Relaxed structures from a DFT study of the reaction SiH(NMe2)3 → SiH(NMe2)2* + NMe2* (dissociative adsorption) on bare amorphous InGaZnO4

They can include metastable forms, forms that only their symmetry keeps from distorting, and reference structures, such as a clean host or a free molecule. Many lattices were held, and may come from another functional. Learned potentials proposed many of the starting structures, and made any amorphous part.

A slab (6 C, 12 Ga, 25 H, 12 In, 3 N, 51 O, 1 Si and 12 Zn atoms), relaxed in r2SCAN+rVV10 with the first 49 atoms held:
122
Lattice="10.829 0 0 0.3179 10.7511 0 0 0 30" pbc="T T F"
H 6.159 1.301 6.038
H 9.985 6.903 6
O 6.706 1.677 6.732
H 1.832 8.44 6.737
O 10.09 6.826 6.95
O 8.868 9.608 7.05
H 6.772 5.285 7.134
O 2.513 8.651 7.381
H 3.297 10.146 7.561
Zn 3.717 7.121 7.902
Zn 6.086 3.032 8.03
O 6.423 4.947 7.963
O 2.601 5.678 8.016
In 7.698 0.346 8.124
Zn 0.766 6.134 8.088
Ga 9.493 8.29 8.071
O 3.888 10.652 8.162
O 5.386 7.717 8.442
O 4.489 2.702 9.114
O 0.259 7.92 9.051
O 1.716 3.176 9.243
Zn 1.709 9.127 9.236
Ga 4.83 9.322 9.173
O 7.258 2.042 9.269
In 2.622 1.39 9.402
H 9.552 5.044 9.396
O 10.501 5.272 9.447
O 8.415 7.617 9.45
O 6.345 10.305 9.376
In 3.377 4.463 9.578
In 6.727 6.307 9.645
O 9.246 10.39 9.787
O 0.994 0.127 9.881
O 3.435 8.628 10.243
In 5.629 1.426 10.6
O 8.09 4.944 10.619
O 4.987 5.459 10.582
Ga 10.218 0.599 10.681
O 9.913 2.411 10.734
Zn 8.079 2.971 10.749
In 10.23 7.105 10.838
In 7.68 9.351 10.783
In 0.573 3.853 10.89
O 3.678 0.929 11.12
O 2.184 5.177 11.183
Zn 4.381 7.154 11.381
O 6.286 7.765 11.385
O 6.467 2.804 11.964
Zn 2.419 8.978 11.968
O 6.535 0.053 12.027
O 0.606 8.422 12.001
O 10.441 5.544 12.201
O 8.821 8.314 12.203
Zn 5.709 4.555 12.256
O 1.544 2.435 12.392
Ga 8.695 5.034 12.405
O 10.044 0.309 12.553
Ga 2.945 1.238 12.814
O 3.238 7.29 12.934
Ga 7.144 7.518 13.128
Ga 10.212 9.277 13.109
O 8.981 3.413 13.208
In 2.349 5.351 13.237
O 7.142 5.66 13.174
O 2.961 10.205 13.298
O 4.254 4.564 13.519
In 10.729 2.128 13.648
In 6.393 1.136 13.722
O 4.329 1.656 13.985
Zn 3.972 8.446 14.348
O 5.884 8.403 14.311
O 1.07 4.42 14.61
O 8.444 7.735 14.558
Ga 4.628 3.337 14.829
Ga 8.2 3.404 14.908
O 10.693 9.518 14.918
Zn 1.85 10.273 14.931
O 1.365 1.368 15.044
O 6.473 2.882 14.971
O 7.628 10.638 15.241
O 9.403 2.053 15.298
Ga 7.222 8.88 15.542
O 2.563 8.641 15.663
Zn 9.178 0.206 15.758
O 8.856 4.894 15.81
Zn 0.875 7.924 15.793
Ga 10.753 4.779 15.953
Ga 8.744 6.761 16.109
O 3.73 3.677 16.326
O 10.619 6.593 16.475
In 2.178 2.437 16.6
O 7.691 7.924 17.054
O 0.223 3.345 17.179
H 1.118 10.57 17.476
H 8.58 2.969 17.618
H 3.233 10.29 17.612
N 9.689 0.629 17.757
H 10.652 9.387 17.836
Si 9.9 2.442 17.995
C 11.053 10.384 18.068
H 4.32 0.479 18.154
H 7.644 0.94 18.282
H 8.482 9.992 18.273
C 3.259 0.251 18.373
N 2.411 1.434 18.433
C 8.463 0.262 18.534
H 0.518 10.386 19.121
H 3.978 2.697 19.196
H 3.565 10.476 19.342
C 2.95 2.364 19.418
H 8.913 4.503 19.397
H 2.316 3.255 19.489
H 8.65 0.315 19.613
N 10.018 2.729 19.672
H 0.545 1.226 20.227
C 9.501 3.995 20.167
H 2.968 1.89 20.413
H 10.311 4.671 20.477
C 10.738 1.984 20.684
H 8.843 3.835 21.032
H 0.572 2.65 21.252
H 10.053 1.509 21.402

A slab (6 C, 12 Ga, 25 H, 12 In, 3 N, 51 O, 1 Si and 12 Zn atoms), relaxed in r2SCAN+rVV10 with the first 49 atoms held:
122
Lattice="10.829 0 0 0.3179 10.7511 0 0 0 30" pbc="T T F"
H 6.159 1.301 6.038
H 9.985 6.903 6
O 6.706 1.677 6.732
H 1.832 8.44 6.737
O 10.09 6.826 6.95
O 8.868 9.608 7.05
H 6.772 5.285 7.134
O 2.513 8.651 7.381
H 3.297 10.146 7.561
Zn 3.717 7.121 7.902
Zn 6.086 3.032 8.03
O 6.423 4.947 7.963
O 2.601 5.678 8.016
In 7.698 0.346 8.124
Zn 0.766 6.134 8.088
Ga 9.493 8.29 8.071
O 3.888 10.652 8.162
O 5.386 7.717 8.442
O 4.489 2.702 9.114
O 0.259 7.92 9.051
O 1.716 3.176 9.243
Zn 1.709 9.127 9.236
Ga 4.83 9.322 9.173
O 7.258 2.042 9.269
In 2.622 1.39 9.402
H 9.552 5.044 9.396
O 10.501 5.272 9.447
O 8.415 7.617 9.45
O 6.345 10.305 9.376
In 3.377 4.463 9.578
In 6.727 6.307 9.645
O 9.246 10.39 9.787
O 0.994 0.127 9.881
O 3.435 8.628 10.243
In 5.629 1.426 10.6
O 8.09 4.944 10.619
O 4.987 5.459 10.582
Ga 10.218 0.599 10.681
O 9.913 2.411 10.734
Zn 8.079 2.971 10.749
In 10.23 7.105 10.838
In 7.68 9.351 10.783
In 0.573 3.853 10.89
O 3.678 0.929 11.12
O 2.184 5.177 11.183
Zn 4.381 7.154 11.381
O 6.286 7.765 11.385
O 6.467 2.804 11.964
Zn 2.419 8.978 11.968
O 6.578 0.072 12.001
O 0.613 8.383 12.07
O 10.434 5.514 12.209
O 8.835 8.289 12.161
O 1.539 2.475 12.344
Zn 5.703 4.564 12.296
Ga 8.69 4.995 12.424
O 10.002 0.253 12.532
Ga 2.957 1.268 12.849
O 3.273 7.292 12.943
Ga 7.173 7.533 13.11
In 2.411 5.361 13.235
O 7.158 5.68 13.182
Ga 10.182 9.226 13.168
O 8.973 3.369 13.254
O 3.033 10.196 13.268
In 10.683 2.026 13.533
O 4.297 4.554 13.64
In 6.507 1.22 13.657
O 4.433 1.674 13.922
Zn 4.021 8.507 14.309
O 5.929 8.456 14.267
O 8.513 7.865 14.511
O 1.548 1.434 14.761
O 1.261 4.6 14.839
Ga 4.733 3.27 14.9
O 10.762 9.611 14.94
Zn 1.911 10.316 14.89
O 6.6 2.899 15.013
Ga 8.348 3.402 15.036
O 7.762 10.724 15.136
O 9.643 2.101 15.384
Ga 7.248 9.01 15.469
O 8.905 5.035 15.741
O 2.64 8.696 15.657
Zn 0.95 8.021 15.815
Zn 9.257 0.242 15.907
Ga 10.77 5.02 16.061
Ga 8.727 6.899 16.085
In 1.942 2.84 16.219
O 3.869 3.311 16.464
O 10.582 6.819 16.513
O 7.626 8.036 16.989
H 7.465 1.775 17.241
H 1.078 10.447 17.218
O 0.381 3.791 17.34
H 2.492 0.066 17.365
H 9.047 3.127 17.626
C 1.511 0.184 17.845
N 9.254 0.755 17.886
H 7.21 0.218 18.036
C 7.816 1.129 18.043
N 1.187 1.595 18.027
Si 10.282 2.433 18.121
H 3.176 2.098 18.617
H 9.174 9.541 18.587
H 1.886 10.387 18.795
C 9.759 10.42 18.881
H 7.666 1.645 19.001
C 2.156 2.149 19.015
H 10.797 10.126 18.984
H 1.919 3.191 19.23
H 9.19 4.62 19.318
N 10.142 2.814 19.801
H 9.4 10.749 19.863
H 2.128 1.583 19.951
C 9.53 4.066 20.196
H 0.175 1.088 20.631
H 10.238 4.705 20.748
H 8.658 3.899 20.846
C 10.568 2.038 20.939
H 0.49 2.573 21.544
H 9.72 1.811 21.604

A slab (6 C, 12 Ga, 25 H, 12 In, 3 N, 51 O, 1 Si and 12 Zn atoms), relaxed in r2SCAN+rVV10 with the first 49 atoms held:
122
Lattice="10.829 0 0 0.3179 10.7511 0 0 0 30" pbc="T T F"
H 6.159 1.301 6.038
H 9.985 6.903 6
O 6.706 1.677 6.732
H 1.832 8.44 6.737
O 10.09 6.826 6.95
O 8.868 9.608 7.05
H 6.772 5.285 7.134
O 2.513 8.651 7.381
H 3.297 10.146 7.561
Zn 3.717 7.121 7.902
Zn 6.086 3.032 8.03
O 6.423 4.947 7.963
O 2.601 5.678 8.016
In 7.698 0.346 8.124
Zn 0.766 6.134 8.088
Ga 9.493 8.29 8.071
O 3.888 10.652 8.162
O 5.386 7.717 8.442
O 4.489 2.702 9.114
O 0.259 7.92 9.051
O 1.716 3.176 9.243
Zn 1.709 9.127 9.236
Ga 4.83 9.322 9.173
O 7.258 2.042 9.269
In 2.622 1.39 9.402
H 9.552 5.044 9.396
O 10.501 5.272 9.447
O 8.415 7.617 9.45
O 6.345 10.305 9.376
In 3.377 4.463 9.578
In 6.727 6.307 9.645
O 9.246 10.39 9.787
O 0.994 0.127 9.881
O 3.435 8.628 10.243
In 5.629 1.426 10.6
O 8.09 4.944 10.619
O 4.987 5.459 10.582
Ga 10.218 0.599 10.681
O 9.913 2.411 10.734
Zn 8.079 2.971 10.749
In 10.23 7.105 10.838
In 7.68 9.351 10.783
In 0.573 3.853 10.89
O 3.678 0.929 11.12
O 2.184 5.177 11.183
Zn 4.381 7.154 11.381
O 6.286 7.765 11.385
O 6.467 2.804 11.964
Zn 2.419 8.978 11.968
O 6.577 0.072 12.003
O 0.612 8.384 12.071
O 10.435 5.515 12.21
O 8.834 8.289 12.162
O 1.539 2.475 12.343
Zn 5.702 4.563 12.297
Ga 8.69 4.996 12.423
O 10.001 0.253 12.532
Ga 2.957 1.268 12.848
O 3.272 7.293 12.943
Ga 7.172 7.534 13.11
In 2.408 5.363 13.235
O 7.159 5.68 13.183
Ga 10.181 9.227 13.169
O 8.974 3.371 13.254
O 3.033 10.196 13.269
In 10.683 2.027 13.533
O 4.296 4.556 13.641
In 6.505 1.219 13.658
O 4.433 1.674 13.922
Zn 4.021 8.508 14.309
O 5.929 8.459 14.267
O 8.513 7.864 14.512
O 1.546 1.434 14.76
O 1.261 4.599 14.838
Ga 4.732 3.271 14.899
O 10.759 9.612 14.941
Zn 1.91 10.316 14.889
O 6.598 2.9 15.013
Ga 8.347 3.403 15.035
O 7.761 10.727 15.14
O 9.643 2.103 15.385
Ga 7.248 9.011 15.47
O 8.904 5.035 15.741
O 2.638 8.695 15.656
Zn 0.949 8.019 15.814
Zn 9.257 0.245 15.909
Ga 10.768 5.018 16.061
Ga 8.726 6.899 16.086
In 1.943 2.839 16.218
O 3.868 3.313 16.464
O 10.581 6.817 16.512
O 7.625 8.037 16.989
H 7.468 1.779 17.247
H 1.077 10.447 17.214
O 0.383 3.791 17.339
H 2.492 0.062 17.357
H 9.051 3.129 17.632
C 1.512 0.182 17.839
N 9.257 0.759 17.89
H 7.214 0.221 18.041
C 7.82 1.133 18.049
N 1.191 1.593 18.024
Si 10.287 2.434 18.124
H 3.183 2.093 18.608
H 9.17 9.549 18.597
H 1.89 10.384 18.789
C 9.762 10.424 18.886
H 7.67 1.648 19.007
C 2.164 2.145 19.01
H 10.799 10.123 18.982
H 1.929 3.187 19.226
H 9.23 4.636 19.32
N 10.152 2.815 19.805
H 9.093 0.005 19.87
H 2.138 1.578 19.945
C 9.586 4.089 20.197
H 0.176 1.085 20.637
H 10.328 4.72 20.712
C 10.592 2.046 20.944
H 8.733 3.956 20.879
H 0.535 2.576 21.526
H 9.754 1.842 21.629

A slab (6 C, 12 Ga, 25 H, 12 In, 3 N, 51 O, 1 Si and 12 Zn atoms), relaxed in r2SCAN+rVV10 with the first 49 atoms held:
122
Lattice="10.829 0 0 0.3179 10.7511 0 0 0 30" pbc="T T F"
H 6.159 1.301 6.038
H 9.985 6.903 6
O 6.706 1.677 6.732
H 1.832 8.44 6.737
O 10.09 6.826 6.95
O 8.868 9.608 7.05
H 6.772 5.285 7.134
O 2.513 8.651 7.381
H 3.297 10.146 7.561
Zn 3.717 7.121 7.902
Zn 6.086 3.032 8.03
O 6.423 4.947 7.963
O 2.601 5.678 8.016
In 7.698 0.346 8.124
Zn 0.766 6.134 8.088
Ga 9.493 8.29 8.071
O 3.888 10.652 8.162
O 5.386 7.717 8.442
O 4.489 2.702 9.114
O 0.259 7.92 9.051
O 1.716 3.176 9.243
Zn 1.709 9.127 9.236
Ga 4.83 9.322 9.173
O 7.258 2.042 9.269
In 2.622 1.39 9.402
H 9.552 5.044 9.396
O 10.501 5.272 9.447
O 8.415 7.617 9.45
O 6.345 10.305 9.376
In 3.377 4.463 9.578
In 6.727 6.307 9.645
O 9.246 10.39 9.787
O 0.994 0.127 9.881
O 3.435 8.628 10.243
In 5.629 1.426 10.6
O 8.09 4.944 10.619
O 4.987 5.459 10.582
Ga 10.218 0.599 10.681
O 9.913 2.411 10.734
Zn 8.079 2.971 10.749
In 10.23 7.105 10.838
In 7.68 9.351 10.783
In 0.573 3.853 10.89
O 3.678 0.929 11.12
O 2.184 5.177 11.183
Zn 4.381 7.154 11.381
O 6.286 7.765 11.385
O 6.467 2.804 11.964
Zn 2.419 8.978 11.968
O 6.577 0.073 12.007
O 0.608 8.415 12.021
O 10.424 5.519 12.198
O 8.833 8.3 12.176
Zn 5.673 4.546 12.326
O 1.527 2.462 12.399
Ga 8.684 4.992 12.425
O 9.998 0.303 12.54
Ga 2.955 1.27 12.817
O 3.253 7.294 12.933
Ga 7.141 7.522 13.108
Ga 10.194 9.27 13.113
In 2.378 5.357 13.24
O 7.142 5.664 13.181
O 8.983 3.391 13.3
O 2.953 10.231 13.278
In 10.677 2.065 13.627
In 6.491 1.21 13.672
O 4.262 4.532 13.668
O 4.41 1.647 13.909
O 5.867 8.451 14.244
Zn 3.968 8.502 14.317
O 8.425 7.82 14.525
O 1.162 4.604 14.756
Ga 4.671 3.224 14.92
O 10.734 9.61 14.889
Zn 1.894 10.363 14.927
O 1.427 1.466 14.956
O 6.555 2.898 15.005
Ga 8.304 3.411 15.06
O 7.685 10.695 15.19
O 9.516 2.059 15.458
Ga 7.173 8.967 15.471
O 2.591 8.71 15.654
Zn 9.222 0.189 15.843
Zn 0.889 8.04 15.751
O 8.891 4.973 15.884
Ga 10.813 5.085 16.137
Ga 8.64 6.836 16.08
In 1.857 2.929 16.347
O 3.846 3.167 16.501
O 10.495 6.892 16.466
O 7.52 7.97 16.988
H 1.636 10.273 17.304
O 0.659 4.12 17.467
H 2.883 0.295 17.556
H 7.626 1.314 17.793
N 9.4 0.117 17.939
C 1.902 0.111 18.011
H 7.673 10.315 17.984
H 9.653 2.674 18.124
H 9.312 8.805 18.152
C 7.971 0.41 18.298
N 1.239 1.383 18.301
H 11.038 9.218 18.283
C 10.026 9.539 18.531
Si 10.338 1.502 18.657
H 3.054 2.346 18.804
H 2.381 10.249 18.91
C 2.069 2.17 19.251
H 7.864 0.532 19.383
H 1.6 3.136 19.437
H 9.931 9.576 19.624
H 2.21 1.634 20.197
H 8.749 3.123 20.248
N 10.122 1.541 20.352
H 0.975 10.748 20.776
C 9.197 2.459 20.99
C 10.791 0.666 21.291
H 8.386 1.925 21.507
H 9.715 3.08 21.734
H 10.074 0.039 21.842
H 0.535 1.242 22.033

A slab (6 C, 12 Ga, 25 H, 12 In, 3 N, 51 O, 1 Si and 12 Zn atoms), relaxed in r2SCAN+rVV10 with the first 49 atoms held:
122
Lattice="10.829 0 0 0.3179 10.7511 0 0 0 30" pbc="T T F"
H 6.159 1.301 6.038
H 9.985 6.903 6
O 6.706 1.677 6.732
H 1.831 8.44 6.737
O 10.09 6.826 6.95
O 8.868 9.608 7.05
H 6.772 5.285 7.134
O 2.513 8.651 7.381
H 3.297 10.146 7.561
Zn 3.717 7.121 7.902
Zn 6.086 3.032 8.03
O 6.423 4.947 7.963
O 2.601 5.678 8.016
In 7.698 0.346 8.124
Zn 0.766 6.134 8.088
Ga 9.493 8.29 8.071
O 3.888 10.652 8.162
O 5.386 7.717 8.442
O 4.489 2.702 9.114
O 0.259 7.92 9.051
O 1.716 3.176 9.243
Zn 1.709 9.127 9.236
Ga 4.83 9.322 9.173
O 7.258 2.042 9.269
In 2.622 1.39 9.402
H 9.552 5.044 9.396
O 10.501 5.272 9.447
O 6.345 10.305 9.376
O 8.415 7.617 9.45
In 3.377 4.463 9.578
In 6.727 6.307 9.645
O 9.246 10.389 9.787
O 0.994 0.127 9.881
O 3.435 8.629 10.243
In 5.629 1.426 10.6
O 8.09 4.944 10.619
O 4.987 5.459 10.582
Ga 10.218 0.599 10.681
O 9.913 2.411 10.734
Zn 8.079 2.971 10.749
In 10.23 7.105 10.838
In 7.68 9.351 10.783
In 0.573 3.853 10.89
O 3.678 0.929 11.12
O 2.184 5.177 11.183
Zn 4.381 7.154 11.381
O 6.287 7.765 11.385
O 6.467 2.804 11.964
Zn 2.419 8.977 11.968
O 6.523 0.053 11.976
O 0.607 8.399 12.044
O 10.448 5.52 12.201
O 8.828 8.284 12.174
Zn 5.722 4.577 12.281
O 1.515 2.457 12.427
Ga 8.704 5.005 12.423
O 9.992 0.265 12.534
Ga 2.949 1.263 12.811
O 3.244 7.315 12.927
Ga 10.174 9.233 13.146
In 2.381 5.392 13.223
O 7.172 5.678 13.19
Ga 7.14 7.551 13.16
O 9.027 3.385 13.262
O 2.931 10.236 13.304
In 6.468 1.181 13.637
In 10.675 1.984 13.635
O 4.294 4.604 13.611
O 4.397 1.703 13.889
O 5.833 8.36 14.342
Zn 3.948 8.484 14.339
O 8.421 7.873 14.555
Ga 4.747 3.309 14.832
O 1.269 4.669 14.823
O 10.747 9.595 14.916
O 1.442 1.47 15.015
O 6.582 2.879 14.974
Ga 8.333 3.37 15
Zn 1.895 10.367 14.993
O 7.652 10.586 14.989
O 9.459 1.956 15.397
O 2.598 8.723 15.712
Ga 7.036 8.949 15.671
Zn 9.071 0.104 15.758
O 8.93 4.907 15.839
Zn 0.898 8.018 15.782
H 4.301 0.03 16.023
Ga 8.698 6.777 16.004
In 2.023 3.051 16.198
Ga 10.817 4.979 16.191
H 5.619 1.148 16.403
O 3.978 3.325 16.453
O 10.55 6.797 16.461
C 4.982 0.368 16.811
O 7.597 7.765 17.029
H 4.37 8.775 17.316
N 6.112 9.977 17.292
O 0.583 3.804 17.404
H 7.043 2.45 17.466
H 4.392 0.804 17.625
N 9.085 10.658 17.843
H 10.871 9.519 17.88
H 9.064 2.036 17.953
H 9.365 8.557 18.029
C 5.192 9.029 17.994
H 10.519 1.076 18.052
H 5.581 2.912 18.311
H 5.739 8.13 18.268
C 9.866 9.478 18.319
C 9.473 1.12 18.367
C 6.603 2.541 18.462
Si 7.382 10.524 18.474
H 4.758 9.504 18.885
H 7.177 3.292 19.022
N 6.614 1.261 19.16
H 9.98 9.506 19.409
H 9.43 1.156 19.461
H 7.406 9.514 19.544
H 4.875 1.607 20.319
C 5.931 1.326 20.441
H 5.971 0.363 20.954
H 6.399 2.078 21.09

A slab (6 C, 12 Ga, 25 H, 12 In, 3 N, 51 O, 1 Si and 12 Zn atoms), relaxed in r2SCAN+rVV10 with the first 49 atoms held:
122
Lattice="10.829 0 0 0.3179 10.7511 0 0 0 30" pbc="T T F"
H 6.159 1.301 6.038
H 9.985 6.903 6
O 6.706 1.677 6.732
H 1.831 8.44 6.737
O 10.09 6.826 6.95
O 8.868 9.608 7.05
H 6.772 5.285 7.134
O 2.513 8.651 7.381
H 3.297 10.146 7.561
Zn 3.717 7.121 7.902
Zn 6.086 3.032 8.03
O 6.423 4.947 7.963
O 2.601 5.678 8.016
In 7.698 0.346 8.124
Zn 0.766 6.134 8.088
Ga 9.493 8.29 8.071
O 3.888 10.652 8.162
O 5.386 7.717 8.442
O 4.489 2.702 9.114
O 0.259 7.92 9.051
O 1.716 3.176 9.243
Zn 1.709 9.127 9.236
Ga 4.83 9.322 9.173
O 7.258 2.042 9.269
In 2.622 1.39 9.402
H 9.552 5.044 9.396
O 10.501 5.272 9.447
O 6.345 10.305 9.376
O 8.415 7.617 9.45
In 3.377 4.463 9.578
In 6.727 6.307 9.645
O 9.246 10.389 9.787
O 0.994 0.127 9.881
O 3.435 8.629 10.243
In 5.629 1.426 10.6
O 8.09 4.944 10.619
O 4.987 5.459 10.582
Ga 10.218 0.599 10.681
O 9.913 2.411 10.734
Zn 8.079 2.971 10.749
In 10.23 7.105 10.838
In 7.68 9.351 10.783
In 0.573 3.853 10.89
O 3.678 0.929 11.12
O 2.184 5.177 11.183
Zn 4.381 7.154 11.381
O 6.287 7.765 11.385
O 6.467 2.804 11.964
Zn 2.419 8.977 11.968
O 6.556 0.061 12.005
O 0.608 8.406 12.021
O 10.441 5.526 12.2
O 8.827 8.292 12.188
Zn 5.701 4.557 12.29
O 1.511 2.462 12.427
Ga 8.698 4.999 12.426
O 9.988 0.277 12.526
Ga 2.941 1.263 12.814
O 3.246 7.32 12.928
Ga 7.129 7.525 13.119
Ga 10.197 9.252 13.123
In 2.374 5.402 13.226
O 7.153 5.666 13.179
O 9.026 3.406 13.291
O 2.894 10.244 13.305
In 10.663 1.996 13.633
O 4.265 4.567 13.609
In 6.447 1.157 13.687
O 4.381 1.667 13.917
O 5.81 8.409 14.247
Zn 3.911 8.512 14.351
O 8.39 7.827 14.556
O 1.244 4.733 14.84
Ga 4.723 3.283 14.851
O 10.701 9.607 14.902
O 1.427 1.501 15.018
O 6.56 2.88 14.956
Ga 8.308 3.365 15.031
Zn 1.883 10.399 15.016
O 7.555 10.633 15.215
O 9.438 1.945 15.371
Ga 7.074 8.902 15.526
O 2.538 8.729 15.699
Zn 9.077 0.112 15.85
Zn 0.824 8.053 15.801
O 8.874 4.926 15.867
Ga 8.596 6.784 16.076
In 1.995 3.092 16.206
Ga 10.769 5.036 16.182
O 3.949 3.32 16.464
O 10.456 6.845 16.503
H 5.486 1.173 17.044
O 7.387 7.814 16.982
H 5.286 10.222 17.171
H 7.693 2.067 17.417
O 0.53 3.847 17.386
H 0.563 0.218 17.683
C 5.302 0.357 17.743
H 10.558 1.794 17.7
N 9.295 0.088 17.901
C 10.577 0.794 18.141
H 10.588 8.977 18.133
H 8.82 8.903 18.275
H 4.463 0.648 18.391
N 6.487 0.048 18.527
Si 7.856 1.053 18.478
C 9.702 9.497 18.517
H 6.367 8.777 18.926
H 9.553 3.179 19.03
H 10.779 0.872 19.216
C 6.574 9.709 19.465
H 9.824 9.579 19.606
N 8.229 1.806 19.965
C 9.098 2.976 20.002
H 7.447 9.541 20.099
H 5.721 9.936 20.121
H 8.525 3.867 20.298
H 9.913 2.847 20.727
H 6.761 0.825 21.11
C 7.478 1.64 21.195
H 6.921 2.555 21.441
H 8.148 1.423 22.039

A slab (6 C, 12 Ga, 25 H, 12 In, 3 N, 51 O, 1 Si and 12 Zn atoms), relaxed in r2SCAN+rVV10 with the first 49 atoms held:
122
Lattice="10.829 0 0 0.3179 10.7511 0 0 0 30" pbc="T T F"
H 6.159 1.301 6.038
H 9.985 6.903 6
O 6.706 1.677 6.732
H 1.831 8.44 6.737
O 10.09 6.826 6.95
O 8.868 9.608 7.05
H 6.772 5.285 7.134
O 2.513 8.651 7.381
H 3.297 10.146 7.561
Zn 3.717 7.121 7.902
Zn 6.086 3.032 8.03
O 6.423 4.947 7.963
O 2.601 5.678 8.016
In 7.698 0.346 8.124
Zn 0.766 6.134 8.088
Ga 9.493 8.29 8.071
O 3.888 10.652 8.162
O 5.386 7.717 8.442
O 4.489 2.702 9.114
O 0.259 7.92 9.051
O 1.716 3.176 9.243
Zn 1.709 9.127 9.236
Ga 4.83 9.322 9.173
O 7.258 2.042 9.269
In 2.622 1.39 9.402
H 9.552 5.044 9.396
O 10.501 5.272 9.447
O 6.345 10.305 9.376
O 8.415 7.617 9.45
In 3.377 4.463 9.578
In 6.727 6.307 9.645
O 9.246 10.389 9.787
O 0.994 0.127 9.881
O 3.435 8.629 10.243
In 5.629 1.426 10.6
O 8.09 4.944 10.619
O 4.987 5.459 10.582
Ga 10.218 0.599 10.681
O 9.913 2.411 10.734
Zn 8.079 2.971 10.749
In 10.23 7.105 10.838
In 7.68 9.351 10.783
In 0.573 3.853 10.89
O 3.678 0.929 11.12
O 2.184 5.177 11.183
Zn 4.381 7.154 11.381
O 6.287 7.765 11.385
O 6.467 2.804 11.964
Zn 2.419 8.977 11.968
O 6.56 0.064 12.004
O 0.607 8.401 12.036
O 10.441 5.523 12.199
O 8.825 8.291 12.187
Zn 5.697 4.557 12.289
O 1.511 2.462 12.422
Ga 8.7 4.994 12.427
O 9.989 0.269 12.525
Ga 2.944 1.266 12.817
O 3.249 7.322 12.926
Ga 7.135 7.513 13.11
Ga 10.192 9.247 13.136
In 2.378 5.407 13.225
O 7.152 5.657 13.176
O 9.028 3.405 13.297
O 2.899 10.245 13.304
In 10.66 1.99 13.625
O 4.268 4.566 13.615
In 6.461 1.172 13.681
O 4.391 1.673 13.912
O 5.812 8.394 14.236
Zn 3.913 8.516 14.347
O 8.402 7.813 14.549
O 1.254 4.756 14.848
Ga 4.741 3.282 14.855
O 10.689 9.615 14.92
O 1.438 1.508 15
O 6.576 2.882 14.971
Ga 8.324 3.373 15.046
Zn 1.874 10.403 15.005
O 7.551 10.631 15.201
O 9.44 1.936 15.364
Ga 7.082 8.895 15.496
O 2.541 8.738 15.694
Zn 0.833 8.06 15.812
Zn 9.047 0.123 15.877
O 8.893 4.945 15.864
Ga 8.616 6.802 16.094
In 2.006 3.102 16.182
Ga 10.782 5.049 16.199
O 3.959 3.324 16.466
O 10.47 6.859 16.536
O 7.414 7.854 16.982
H 5.32 0.34 17.196
O 0.549 3.841 17.382
H 10.79 1.631 17.618
H 0.834 10.676 17.583
H 8.568 2.663 17.697
N 9.264 0.181 17.936
H 6.8 9.919 17.882
C 5.847 0.023 18.111
C 10.676 0.644 18.075
H 5.107 2.568 18.3
H 10.199 8.946 18.334
Si 8.241 1.537 18.6
H 8.475 9.21 18.555
N 6.601 1.11 18.694
C 9.454 9.664 18.695
H 5.408 10.421 18.825
H 0.129 0.701 19.133
C 5.723 2.199 19.131
H 10.16 3.411 19.364
H 6.31 3.034 19.522
H 9.643 9.841 19.761
H 5.061 1.851 19.937
N 8.783 2.015 20.143
C 9.795 3.042 20.327
H 10.659 2.652 20.885
H 9.389 3.889 20.898
H 7.463 0.764 21.182
C 8.252 1.491 21.385
H 9.034 1.001 21.983
H 7.825 2.298 21.999
